Formula; System; Method; Remark; log10 of the site-normalised net rate (s⁻¹) at 150 °C, parallel reactions not considered; log10 of the site-normalised net rate (s⁻¹) at 250 °C, parallel reactions not considered; log10 of the site-normalised net rate (s⁻¹) at 350 °C, parallel reactions not considered; log10 of the site-normalised net rate (s⁻¹) at 450 °C, parallel reactions not considered
pristine Mo(110); "reaction C3H9Si* + H2 → C3H10Si + H* at a full inhibitor layer of (diethylamino)trimethylsilane (bound by SiMe3(NEt2) → C4H10N* + SiC3H9*; 1.3 per nm²), in-plane cell area 1.54 nm², pressure of the gas 10 Pa"; transition-state theory on optB88-vdW//r2SCAN+rVV10; "r2SCAN+rVV10 missed its lab check on layers' densities and losses; a barrierless path may exist; a lower path may exist; the adsorbed product is no minimum; the saddle may be that of another motion"; -4.7; -3.2; -2.2; -1.5